Calculated properties

Task: estimate the r2SCAN+rVV10 result for a freestanding (111)-oriented cubic Fm-3m HfO2 thin film with a thickness of 5 cation layers (H2O coverage of 4 per 44 Å² on each side) (remark: not checked against measurements; the film left that phase as it relaxed, and what it became depends on the search).
Answer: excess stress per surface in the direction of the 7.13 Å cell edge (positive values tensile) -0.94 N/m, surface excess stress per side of the slab, at right angles to the 7.13 Å cell axis (negative if compressive) 0.40 N/m and per-face excess shear stress magnitude along the 7.13 Å cell vector 0.00 N/m

Task: estimate the HSE06 hybrid DFT result for H interstitial in the interfacial region of Al2O3 on In-terminated (001) InAs (1.0 Å into the InAs from interface 2, the lower cation-terminated (001) face of InAs against Al2O3, bonded to 1 O at charge +1, bonded to 1 In at charge -1) (remark: one site in one model; shallow levels aren't counted).
Answer: charge state with the lowest formation energy at every Fermi level in the InAs gap 1 e

Q: What does finite-field PBEsol give for those unreacted N-H bonds that were held in place (9 per cell) around the step N-H* + HfCl4 → N-HfCl3* + HCl on GaN(10-10) with all Ga on-top sites singly occupied by NH2 and all N on-top sites by H (1.0 nm² surface cell) (remark: not checked against measurements; each bond is taken as a local mode)?
A: The total IR intensity of their stretching modes before the reaction step (electric field normal to the surface) is 63 km/mol.

Q: What does RPBE on rescaled r2SCAN geometries give for Cl bound to a monovacancy in Ag (Fm-3m, no. 225) (Cl coordinated by 12 Ag, vacancy formation energy included, Cl referenced to gas-phase Cl2) (remark: not checked against measurements)?
A: The solution energy without ZPE correction is 0.36 eV and the E_sol incl. r2SCAN ZPE is 0.37 eV.

Q: What does r2SCAN ΔSCF on HSE06 geometries give for an O atom (bonded to 1 H at 0.98 Å, 1 Zn at 1.97 Å, 1 Ga at 1.98 Å and 1 In at 2.45 Å; bonded to the added H; 1.6 Å into the amorphous In3GaZn2O8 from the interface) at an In vacancy with added 2 H (charge +1; 1.5 Å into the amorphous In3GaZn2O8 from the interface) in a stack of amorphous Al2O3 on amorphous In3GaZn2O8 (remark: atoms' shifts narrowly missed their lab check; one small model of the interface; includes a wider rearrangement of the stack)?
A: The core-level shift (CLS) of O 1s from its mean binding energy inside the pristine (defect-free) amorphous In3GaZn2O8 is 1.86 eV.

Task: estimate the TASK on r2SCAN geometries result for Hf_Ge-doped rutile-type GeO2 (P42/mnm) at 2.08% Ge-site occupancy (7.5×10^20 cm^-3) (regularly spaced neutral dopants, constrained to the pristine r2SCAN cell, no SO coupling) (remark: not checked against measurements).
Answer: conduction band velocity renormalization v/v_undoped at the nominal Fermi level for one electron per dopant (corrected for Brillouin-zone folding) 0.98, unfolded conduction-band spectral weight at the Fermi level expected for one electron per dopant 97 %, contribution of hafnium orbitals to the conduction band at the hypothetical Fermi surface for one electron per dopant 0.2 % and projected weight of the undoped conduction band on the atom to be replaced, at the level one electron per dopant would reach 1.2 %

Task: estimate the r2SCAN-D4//ωB97X-D3(BJ) result for the gas-phase dissociative electron attachment e⁻ + NbO(OH)(OiPr)2 → Nb(OH)(OiPr)2⁻ + O (remark: not checked against measurements).
Answer: thermochemical onset at 0 K 7.77 eV

Task: estimate the ωB97M(2) with measured sublimation enthalpies result for the reaction WOCl4(g) + 1/2 (CH3)2NNH2(g) → W(s) + CO(g) + 1/2 N2(g) + 4 HCl(g) (remark: the same calculation in ωB97M-V missed its lab check).
Answer: reaction enthalpy at 298 K 1.98 eV

Task: estimate the rev-vdW-DF2 result for SiI2N(CH3)2 adsorbed on Si-terminated ZrSi2(021) (axes c < a < b) (remark: some starts fell apart, so it may be short-lived).
Answer: closest N(ads)–Si(surf) contact 2.03 Å, closest Si(ads)–Zr(surf) contact 2.64 Å, shortest bond between an Si atom of the adsorbate and an Si atom of the surface 2.75 Å, closest I(ads)–Si(surf) contact 2.75 Å, closest I(ads)–Zr(surf) contact 3.06 Å and maximum C-N bond length within the adsorbate 1.49 Å

Q: What does HSE06 hybrid DFT give for the (Ti(Mg) + N(O)) complex in rock salt MgO (charge 0, spin 1/2, about C4v symmetry, nucleus: Mg with 5 O at 2.09 to 2.14 Å and 1 N at 2.12 Å, 2.91 Å from the atom with the most spin, mean of 4 alike) (remark: the isotropic part lacks core polarization)?
A: The ²⁵Mg Fermi contact term a_iso is 0.37 MHz and the anisotropic ²⁵Mg hyperfine coupling constant b (A∥ = a + 2b) is -0.18 MHz.

Q: What does LAK on r2SCAN geometries give for an In atom (neighbours O at 2.08, 2.10, 2.13 and 2.23 Å; H at 1.89 Å; nearest metal In at 3.15 Å; 1.89 Å from the defect) at an O vacancy holding one H (charge 0; as H on metal; the missing O was bonded to 2 In and 1 Ga; nearest metals Ga at 2.0 Å, In at 2.0 Å, In at 2.1 Å, In at 3.7 Å and Ga at 3.7 Å) in amorphous In-Ga oxide (In:Ga = 1:1) (remark: not checked against measurements; a learned potential made the glass; it may ionize in a larger cell; the isotropic part lacks core polarization; this form is never the stable one in HSE06)?
A: The isotropic hyperfine constant A_iso of ¹¹⁵In is -113 MHz, the ¹¹⁵In HFCC (smallest-magnitude principal component) is -85.0 MHz, the principal hyperfine parameter Aii of ¹¹⁵In (second largest in magnitude) is -125 MHz and the strongest principal hyperfine coupling to the indium-115 nucleus is -129 MHz.

Q: What does r2SCAN meta-GGA give for an O atom (bonded to 2 In and 2 Zn at 1.98 to 2.40 Å) in amorphous InZnO_x (In/Zn = 5/1) (quenched sample no. 7, free of defects) (remark: such values missed their lab check; a learned potential made the glass; the sign means little, as η is near 1)?
A: The oxygen-17 quadrupolar coupling C_Q is 2.27 MHz and the electric field gradient asymmetry parameter is 0.93.

Task: estimate the binary-encounter-Bethe (BEB) theory on G0W0 levels//ωB97X-D3(BJ) result for gaseous GaH(NH3) (name: amminehydridogallium) (remark: not checked against measurements).
Answer: electron-impact TICS at 8 eV 0.284 Å², electron-impact TICS at 10 eV 1.05 Å², electron-impact TICS at 12 eV 1.79 Å², electron-impact TICS at 15 eV 2.88 Å², electron-impact TICS at 20 eV 4.43 Å² and electron-impact TICS at 30 eV 6.43 Å²

Q: What does ωB97M-V/C-PCM//B3LYP-D4 give for the aqueous cleavage of the Si-O bond of SiH2(SiH3)-OH (a cluster model of silicon) by water (helped by H3PO4) (3 further explicit waters, etchant at 1 mol/L, associative path) (remark: this method missed its lab check)?
A: The largest free energy barrier at 25 °C measured from the reactants or any preceding minimum is 70.7 kJ mol⁻¹ and the log10 of the Eyring rate constant per bond (s⁻¹) at 25 °C and 1 M etchant is 0.4.

Q: What does ωB97M-V//PBE0-D3(BJ) give for the gas-phase reaction Cr(CO)5(PH3) → Cr(CO)5 + PH3 (remark: this method missed its lab check)?
A: The ΔG (700 K, 1 bar) is 31 kJ mol⁻¹.

Task: estimate the RPBE//rev-vdW-DF2 result for the reaction Ti(N(CH3)2)CpN* → Ti(N(CH3)2)(Cp)* + N* on N/Ti-terminated TiN(100) (remark: this method puts whole depositions too far uphill).
Answer: reaction energy with each species adsorbed separately 2.56 eV

Task: estimate the r2SCAN ΔSCF on r2SCAN+rVV10 geometries result for an N atom (bonded to 3 F, and to Ti of the surface) of intact adsorbed NF3 on bare anatase TiO2(101) (coverage 0.86 per nm²) (remark: its lab check passed, but had no case like this; at best metastable, as a reacted form is lower; less sure, as electrons probably drifted into a level that the hole pulls down).
Answer: N 1s binding energy (referenced to the vacuum level of the adsorbate-free surface, calibrated to one measured line) 413.18 eV

Q: What does r2SCAN with half a core hole give for an O atom (neighbours Ga at 1.82 Å (which has 4 O), In at 2.11 Å (6 O), In at 2.14 Å (6 O); 3.88 Å from the defect) at an O vacancy (charge 0; the missing O was bonded to 1 In and 2 Ga; nearest metals Ga at 1.6 Å, Ga at 1.8 Å, In at 2.2 Å, Ga at 3.2 Å and Ga at 3.5 Å) in amorphous InGaO_x (In/Ga = 1/2) (broadened by 1 eV, energy scale aligned to the experimental peak of ZnO) (remark: such values missed their lab check; a learned potential made the glass)?
A: The O K-edge absorption onset at a cross section of 0.25 Mb is 531.89 eV, the centroid energy of the O K-edge absorption spectrum between 528 and 548 eV is 538.86 eV, the energy of the 1st of 4 peaks in the oxygen K-edge X-ray absorption spectrum is 534.2 eV, the O K-edge NEXAFS peak energy (2nd peak out of 4) is 535.7 eV, the energy of the 3rd of 4 peaks in the O K-edge XAS spectrum is 539.2 eV and the E_peak (O K-edge XAS, peak 4 of 4) is 543.2 eV.

Q: What does r2SCAN+rVV10 give for an Al atom (in AlCl2; bonded to 2 Cl, and to 2 O of the surface) of reacted AlCl3 (split into AlCl2 (on O) and CH3Cl (with CH3 from the slab, with no bond to the surface)) on α-cristobalite SiO2(101) with a surface OCH3 density of 4.9 nm⁻² (at a coverage of 0.61/nm²) (remark: other products may be lower)?
A: The length of the shortest aluminum–chlorine bond is 2.11 Å, the longest Al-Cl bond distance is 2.12 Å, the minimum Al–O bond distance to the substrate is 1.70 Å, the d_max(Al–O_surf) is 1.95 Å and the z − z(top heavy atom of the adsorbate-free surface) is -0.2 Å.

Task: estimate the B3LYP-D4/C-PCM with no outer waters result for the aqueous [Bi(C2H8N2)(OH)(H2O)4]²⁺ ion (distorted pentagonal bipyramidal, singlet, ligand bound by 2 amine N; ligand, in any protonation state: ethylenediamine).
Answer: maximum harmonic frequency ω_max 3844 1/cm

Q: What does r2SCAN meta-GGA give for an O atom (bonded to 3 In and 1 Zn; 3.44 Å from the defect) at interstitial H (charge -1; as a hydroxyl; nearest metals In at 2.5 Å, Zn at 2.5 Å, In at 2.6 Å, In at 2.7 Å and In at 3.0 Å) in amorphous InZnO_x (In/Zn = 2/1) (remark: not checked against measurements; a learned potential made the glass; it may ionize in a larger cell; metals trap two of the electrons, and in HSE06 such forms are almost never as stable as charge +1; without the cell's charged background, about 0.2 eV higher per unit of positive charge; with the core hole its sign may differ)?
A: The O 1s binding energy shift without final-state effects, relative to the O average in the defect-free film is 0.32 eV and the O 1s binding energy shift without final-state effects, relative to the same atom in the absence of the defect is -0.17 eV.

Task: estimate the optB88-vdW//rev-vdW-DF2 result for the reaction Mo((CH3)3CN)2(N(CH3)2)2* → Mo(CH3C(CH2)(CH3)N)((CH3)3CN)(N(CH3)2)2* + H* on Si-terminated tetragonal MoSi2(112) precovered with 3.6 I per nm² (supercell area of 1.65 nm²) (remark: the same calculation in rev-vdW-DF2 missed its lab check on clean surfaces' barriers; the barrier may be too high, as the path starts above the reactants' lowest state).
Answer: reaction barrier measured from the adsorbed reactant 2.13 eV

Task: estimate the r2SCAN-D4/SMD//B3LYP-D4 result for the wet-etch step in which aqueous H2PO4⁻ breaks the Si-O bond of the SiO2 cluster model Si(OSiH3)2(OH)-OH (with 3 extra explicit water molecules and 1 M etchant, via an associative route) (remark: this method missed its lab check).
Answer: Gibbs free energy of association of the separated reactants into the reactant complex at 25 °C 2.1 kJ mol⁻¹, ΔG of TS1 for Si-O bond formation at 25 °C with respect to the separate reactants 29.5 kJ mol⁻¹, free-energy difference at 25 °C (first intermediate, an adduct, minus separated reactants) 26.5 kJ mol⁻¹, Gibbs free energy change from the isolated reactants to the second transition state (hydrogen transfer) at 25 °C 39.7 kJ mol⁻¹, Gibbs energy ΔG of the 2nd intermediate (addition complex) relative to the infinitely separated reactants at 25 °C 39.8 kJ mol⁻¹ and G(TS3, Si-O breaking) − ΣG(isolated reactants) at 25 °C 42.6 kJ mol⁻¹

Task: estimate the HSE06 (partly with r2SCAN force constants) + T-matrix result for As(Ga) in monoclinic Ga2O3 (octahedral Ga site, neutral charge state) (remark: not checked against measurements).
Answer: frequency of the lowest phonon-scattering resonance, sharp or broad, determined from scattering phase shifts 6.2 THz